When a surface Y atom (bonded to 5 O, and to C of the adsorbate; 0.9 Å below the adsorbate-free surface's top heavy atom) beside reacted SiMe3Cl (split into C3H9Si (on O and Y) and Cl (on Y)) on bare bixbyite Y2O3(111) (coverage 0.52 per nm²) is calculated with r²SCAN ΔSCF on r²SCAN+rVV10 geometries (remark: its lab check passed, but had no case like this; other products may be lower; less sure for a transition metal in a compound), the Y 3d5/2 core-level shift with respect to the substrate line is 0.40 eV, the Y 3d5/2 initial-state shift vs. the substrate line is 0.33 eV and the final-state (screening) contribution to the Y 3d5/2 binding energy shift from the substrate line is 0.07 eV.